First-principles data

formula & space group & case & method & remark & result \\
\hline
TbErAg2Se4 & Cmm2 & Mg on Tb's site & HSE06 & 4f levels left out & charge-state transition level (−/0) referenced to the VBM 0.02 eV; charge-state transition level (−/0) under the CBM 1.80 eV \\
La$_{0.508}$Ca$_{0.492}$ & Fm$\bar{3}$m, #225 & substitutionally disordered alloy & r2SCAN & - & formation enthalpy 0.07 eV per atom \\
(20$\bar{1}$)-oriented MnCr$_{2}$Se$_{4}$ surface & C2/m, #12 & Se-terminated, with Cr beneath, from the bulk band edges & HSE06 & - & ionization potential (IP) 5.71 eV \\
Ag$_{3}$NbSe$_{2}$S$_{2}$ & Cmm2, #35 & vacant S site ($\mathrm{Va_{S}}$) & r²SCAN+rVV10 with HSE06 band edges & - & charge-state transition level (−/0) referenced to the VBM 2.04 eV; charge-state transition level (−/0) under the CBM 0.24 eV \\
ordered PbZr$_{0.5}$Ti$_{0.5}$O$_{3}$ & R3m, #160 & Ni interstitial ($\mathrm{Ni_{i}}$) & HSE06 & further charges may be stable & photoluminescence linewidth at room temperature for recombination of a valence-band hole with the defect in charge state +1 0.71 eV \\
C$_{14}$H$_{14}$Cl$_{2}$N$_{4}$Zn & P2$_{1}$, #4 & Br atom occupying a Cl lattice site ($\mathrm{Br_{Cl}}$), Wyckoff position 2a at (0.39, 0.02, 0.13), chemical potentials set by the host's decomposition phases & r²SCAN+rVV10 with HSE06 band edges & - & defect formation energy at the valence band maximum (q = 0) 0.17 eV \\
Au(SeO3)Cl & P-1 & S on O's site, site 2i at 0.09 0.0 0.68 & r²SCAN+rVV10 with HSE06 band edges & - & charge-state transition level (+/2+) referenced to the VBM 0.04 eV; charge-state transition level (+/2+) under the CBM 2.72 eV; charge-state transition level (0/+) referenced to the VBM 0.58 eV; charge-state transition level (0/+) under the CBM 2.18 eV \\
orthorhombic TbPt2Si & Pnma, #62 & (010) surface, Pt-terminated, with TbSi beneath & r2SCAN & - & mean of the two principal surface stresses (tension positive) -1.4 N/m \\